Simulation summary

## Sr2Mg5Zn12 (R-3m)
r2SCAN meta-GGA results
nearest neighbours (Zn–Zn): 2.62 Å
nearest neighbours (Mg–Zn): 2.72 Å
nearest neighbours (Mg–Mg): 2.78 Å
nearest neighbours (Sr–Zn): 3.29 Å

## orthorhombic CeNp3S4 (Cmmm)
r2SCAN meta-GGA results
nearest neighbours (Np–S): 2.81 Å
nearest neighbours (Ce–S): 2.87 Å

## Na2MgSn (P63/mmc)
r2SCAN meta-GGA results
nearest neighbours (Mg–Sn): 2.91 Å
nearest neighbours (Na–Sn): 3.32 Å

## tetragonal AgPdPtF6 (P42nm)
r2SCAN meta-GGA results
nearest neighbours (Pt–F): 1.97 Å
nearest neighbours (Pd–F): 2.23 Å
nearest neighbours (Ag–F): 2.32 Å

## trigonal Li2LaIrH8 (P-3)
r2SCAN meta-GGA results
nearest neighbours (Ir–H): 1.66 Å
nearest neighbours (Li–H): 2.09 Å
nearest neighbours (La–H): 2.55 Å

## La2Pd4As3P (P-4m2)
r2SCAN meta-GGA results
nearest neighbours (Pd–As): 2.47 Å
nearest neighbours (Pd–P): 2.47 Å
nearest neighbours (La–As): 3.27 Å

## La2Zn2Ga (C2/m)
r2SCAN meta-GGA results
nearest neighbours (Zn–Ga): 2.59 Å
nearest neighbours (Zn–Zn): 2.60 Å
nearest neighbours (La–La): 3.15 Å
nearest neighbours (La–Zn): 3.18 Å

## RbTlCuCl5 (C2/c)
r2SCAN+rVV10 results
nearest neighbours (Cu–Cl): 2.26 Å
nearest neighbours (Tl–Cl): 2.61 Å
nearest neighbours (Rb–Cl): 3.19 Å

## Cd2Pt3O8 (R-3m)
r2SCAN meta-GGA results
nearest neighbours (Pt–O): 2.02 Å
nearest neighbours (Cd–O): 2.25 Å

## Y7Hf (Fm-3m)
r2SCAN meta-GGA results
nearest neighbours (Y–Hf): 3.56 Å
nearest neighbours (Y–Y): 3.56 Å

## hexagonal Rh6Sn3B2Bi2 (P-62m)
r2SCAN meta-GGA results
nearest neighbours (Rh–B): 2.17 Å
nearest neighbours (Sn–B): 2.69 Å
nearest neighbours (Rh–Bi): 2.93 Å

## FeSb3 (Im-3)
r2SCAN meta-GGA results
nearest neighbours (Fe–Sb): 2.58 Å

## orthorhombic KLiGeO3 (Cmcm)
r2SCAN meta-GGA results
nearest neighbours (Ge–O): 1.73 Å
nearest neighbours (Li–O): 1.92 Å
nearest neighbours (K–O): 2.66 Å

## trigonal Ba3LaSb2O9 (P-3m1)
r2SCAN meta-GGA results
nearest neighbours (Sb–O): 1.99 Å
nearest neighbours (La–O): 2.34 Å
nearest neighbours (Ba–O): 2.95 Å

## Ce(HPO3)2 (P-3m1)
r2SCAN+rVV10 results
nearest neighbours (H–P): 1.40 Å
nearest neighbours (P–O): 1.53 Å
nearest neighbours (Ce–O): 2.23 Å

## rhombohedral Rb4NaTl3Br8 (R-3m)
r2SCAN+rVV10 results
nearest neighbours (Na–Br): 3.14 Å
nearest neighbours (Tl–Br): 3.30 Å
nearest neighbours (Rb–Br): 3.36 Å